First-principles data

Calculations on substitutional Rh on the Ta site (RhTa) in orthorhombic lanthanum tantalate (1 out of 4) with r²SCAN yield a theoretical largest spacing between adjacent energy levels near the Fermi level of 1.260 eV and a theoretical HOMO-LUMO gap of 0.529 eV.
With HSE, we obtain for Al2PSb in Pmc21 a formation enthalpy of -0.45 eV atom⁻¹.